Calculated properties

Q: What does ωB97M-V/C-PCM//B3LYP-D4 give for the aqueous oxidation of the Si-C bond of SiF3-CH3 (a cluster model of a low-k organosilicate) by peracetic acid (pathway other than the lowest located, oxidation via two or more elementary steps, 3 additional waters treated explicitly, 1 molar etchant) (remark: this method missed its lab check; probably too high, as this functional overestimates saddles with a long O-O bond)?
A: The Gibbs energy of activation at 25 °C taken as the largest increase from the reactants or any preceding minimum is 151.4 kJ/mol.

Task: estimate the ωB97M-V//ωB97X-D3(BJ) result for the gas-phase ion-pair formation e⁻ + ZrF3Cl → ZrF3⁺ + Cl⁻ + e⁻ (remark: not checked against measurements).
Answer: thermochemical threshold E_th(0 K) 9.38 eV

Task: estimate the PBE0-D3(BJ)//ωB97X-D3(BJ) result for the gas-phase ion-pair formation e⁻ + W(tBu)F5 → W(tBu)F4⁺ + F⁻ + e⁻ (remark: not checked against measurements).
Answer: thermochemical threshold E_th(0 K) 8.70 eV

Task: estimate the ωB97M-V//r²SCAN+rVV10 result for the Si2H6/Ge(100) adsorption system, bare p(2×2) substrate with buckled dimers (coverage 0.78 per nm², reacted: split into 2 × SiH3 (on Ge), 1 Si-Si bond opened) (remark: the same calculation in r2SCAN+rVV10 missed its lab check; other products may be lower).
Answer: reactive adsorption energy from the gas (negative if exothermic) -2.11 eV

Task: estimate the PBE0-D3(BJ)//ωB97X-D3(BJ) result for the abstraction Al(CH3)3(g) + CH3(g) → Al(CH2)(CH3)2(g) + CH4(g).
Answer: enthalpy of reaction at 298 K -27.2 kJ/mol

Task: estimate the r²SCAN on HSE06 geometries result for V_Zn–Sn_In in InGaZnO4 [#10] (Ga and Zn ordered in rows, charge 0, spin 1/2, on the In site with 6 O at a mean 2.19 Å, about C1 symmetry, nucleus: O with 1 Ga at 1.89 Å and 1 Zn at 1.99 Å, with the most spin) (remark: this charge is never the stable one; in a test radical the isotropic part was over 25% off the all-electron value).
Answer: ¹⁷O A_iso -93.7 MHz and ¹⁷O anisotropic HFCC A_aniso (A∥ = A_iso + 2A_aniso) -117 MHz

Q: What does RPBE//rev-vdW-DF2 give for RuCl(CO) adsorbed on Al-terminated RuAl(100) (remark: the same calculation in rev-vdW-DF2 missed its lab check)?
A: The E_f [Ru(s)/CH4(g)/H2O(g)/HCl(g)/H2(g) references] is 0.45 eV.

Q: What does ωB97M-V//ωB97X-D3(BJ) give for the gas-phase dissociative ionization e⁻ + Zn(OH)(acac) → Zn(OH)⁺ + acac + 2 e⁻ (acac: acetylacetonato) (remark: not checked against measurements)?
A: The thermochemical threshold E_th(0 K) is 12.73 eV.

Q: What does DFT (r2SCAN) give for polar orthorhombic (Pca21) ZrO2 with Pb on 3.12% of the cation sites and compensating vacancies on 1.56% of the O sites (stress-free, one SQS (Zr31PbO63), homogeneous switching, polar layers become spacers and spacers become polar) (remark: not checked against measurements)?
A: The ferroelectric switching energy barrier is 47.1 meV per formula unit, the energy difference between the reversed and initial states at fixed dopant positions is 24.2 meV per formula unit and the c-axis spontaneous polarization, half the polarization change on switching is 47.1 μC cm⁻².

Task: estimate the r²SCAN-D4//ωB97X-D3(BJ) result for dissociative electron attachment to gas-phase SO2(OH) forming OH⁻ and SO2 (remark: not checked against measurements).
Answer: thermochemical threshold E_th(0 K) -0.20 eV

Q: What does DFT (r2SCAN) give for Cl substituting for Al at the coincidence interface of NiAl(110) with O-terminated α-quartz SiO2(0001) (one solute atom per 1.74 nm², matched at 15:8 surface cells, rotated by 30°, SiO2 strained by 2.9% and 0.8%) (remark: not checked against measurements; an idealized interface, with no sites tried inside the SiO2; the partner has distorted; a lower, rearranged form isn't counted; the conductor would break within itself first; the fracture surfaces are metastable; the bare oxygen-rich face may have a lower form)?
A: The free-surface segregation energy from a substitutional site in bulk NiAl (negative if bound), solute on the NiAl fracture surface is -6.55 eV.

Q: What does r²SCAN-D4//ωB97X-D3(BJ) give for the gas-phase electron-impact dissociative ionization OsCl4 + e⁻ → Cl⁺ + OsCl3 + 2e⁻ (remark: not checked against measurements; a ground state's spin is unsure)?
A: The thermochemical threshold E_th(0 K) is 16.05 eV.